Within MS2, KRbIn2As2O [Cm] (remark: doubtful: it includes the strain energy of another functional's geometry) is found to have an alloy formation enthalpy from the C2/m parent compounds Rb2In2As2O and K2In2As2O of 1.650 meV/atom.